With LDA, we obtain for a neutral Ba monovacancy in Au2BaCaMg in #119 (25-site supercell, all Δμ = 0 relative to the elemental phases) (remark: doubtful: it includes the strain energy of another functional's geometry) a formation energy E_f of 3.79 eV.